DFT results

Compound  Symmetry  Functional  Remark  Formation energy per atom [eV atom⁻¹]
scandium niobium boride (ScNbB2)  Amm2  DFT (r2SCAN)  -  -0.7
molybdenum ruthenium rhodium silicide (MoRuRhSi)  I4/mmm  MS-PBEl  -  -0.5
H2ILi  Pmmn  PBEsol+D3(BJ)  doubtful: it includes the strain energy of another functional's geometry  -0.7
intermetallic Pt2AgZn  P4/mmm  hybrid DFT (HSE06)  -  -0.4
intermetallic Au2Sn  I4/mmm  DFT-PBEsol  -  -0.1
As7Ca5P  Cm  rev-vdW-DF2  doubtful: it includes the strain energy of another functional's geometry  -0.9
intermetallic CoRhPt4Al6  I4/mmm  BEEF-vdW  -  -0.9
Cu2HgSe2SnTe2  Fmm2  DFT (r2SCAN)  -  -0.2